First-principles data

α-cristobalite SiO2(101) surface with 4.9 single silanol groups per nm², band of the O-H stretch of weakly hydrogen-bonded OH bonded to Si (the lower in wavenumber of 2 such; one mode per cell) at the reacting site before the step Ga-O-H* + HfCl4 → Ga-O-HfCl3* + HCl (earlier: GaMe3 binds at O-H and loses Me as CH4, then H2O replaces the grafted group's Me with OH, releasing CH4 (twice)), 1.6 nm² cell
functional: r2SCAN+rVV10
average length of the bonds undergoing the stretching vibration: 0.967 Å
longitudinal Cartesian force constant between the bonded atoms: 47.8 eV/Å²
d(H···O): 2.40 Å